First-principles data

Q: What does r2SCAN meta-GGA give for fcc Ir (Fm-3m)?
A: The shear modulus is 239 GPa and the Young's modulus is 593 GPa.
In the lab, Ir (Fm-3m) shows a shear modulus of 214 GPa and a Young's modulus of 520 GPa (polycrystal, annealed).

Q: What does r2SCAN+rVV10 give for hexagonal La₁₀Sb₃Te₃ (P6̄2m, no. 189)?
A: The shear modulus is 31 GPa and the Young's modulus is 80 GPa.

Q: What does r2SCAN+rVV10 give for IrPS (P213)?
A: The shear modulus is 141 GPa and the Young's modulus is 346 GPa.

Task: estimate the r2SCAN meta-GGA result for cubic Mn₃Co₂₀B₆ (Fm3̄m, no. 225).
Answer: shear modulus 109 GPa and Young's modulus 277 GPa

Task: estimate the r2SCAN+rVV10 result for monoclinic Y₅ScN₆ (C2/m, no. 12).
Answer: shear modulus 134 GPa and Young's modulus 321 GPa

Q: What does r2SCAN meta-GGA give for triclinic Ag₁₆Hg₇PdGe₈S₃₂ (P1, no. 1)?
A: The shear modulus is 15 GPa and the Young's modulus is 41 GPa.

Q: What does r2SCAN+rVV10 give for MoO3-II (P21/m)?
A: The shear modulus is 49 GPa and the Young's modulus is 116 GPa.

Q: What does r2SCAN+rVV10 give for triclinic MnIn₁₅Se₁₆S₈ (P1, no. 1)?
A: The shear modulus is 9 GPa and the Young's modulus is 22 GPa.

Q: What does r2SCAN+U give for hexagonal FeTa₃S₆ (P6₃22, no. 182)?
A: The shear modulus is 57 GPa and the Young's modulus is 139 GPa.

Q: What does r2SCAN meta-GGA give for cubic gold(I) sulfide (Pn3̄m, no. 224)?
A: The shear modulus is 5 GPa and the Young's modulus is 14 GPa.

Task: estimate the r2SCAN+U+rVV10 result for orthorhombic Ca₃Mn₂O₇ (Cmc2₁, no. 36).
Answer: shear modulus 88 GPa and Young's modulus 225 GPa

Task: estimate the r2SCAN meta-GGA result for trigonal CuAl₃₅As₃₆ (P3̄m1, no. 164).
Answer: shear modulus 36 GPa and Young's modulus 96 GPa

Q: What does r2SCAN meta-GGA give for orthorhombic TiNiP₂ (Pnma, no. 62)?
A: The shear modulus is 95 GPa and the Young's modulus is 237 GPa.

Q: What does DFT (PBEsol) give for orthorhombic Ca₃Ni₂Ge₃ (Cmcm, no. 63)?
A: The shear modulus is 35 GPa and the Young's modulus is 88 GPa.

Q: What does r2SCAN+U give for double perovskite La₂NiRuO₆?
A: The shear modulus is 53 GPa and the Young's modulus is 144 GPa.

Task: estimate the r2SCAN+rVV10 result for monoclinic KLaP₂S₆ (P2₁/c, no. 14).
Answer: shear modulus 14 GPa and Young's modulus 37 GPa